ordered Ga₀.₁₂₅Al₀.₈₇₅N (Cm), Ce-for-Al substitution (CeAl), an ordered alloy, on the 4b site with 4 N neighbours at a mean 1.89 Å by DFT-r2SCAN => Bader charge on Ce for defect charge state q = +1 2.04 e, Bader charge on Ce for defect charge state q = 0 1.78 e, Bader charge on Ce for defect charge state q = -1 1.45 e
Al3 N4 Y1 (Cm), Ce-for-Y substitution (CeY), an ordered alloy by DFT-r2SCAN => Bader charge on Ce for defect charge state q = +1 1.98 e, Bader charge on Ce for defect charge state q = 0 1.75 e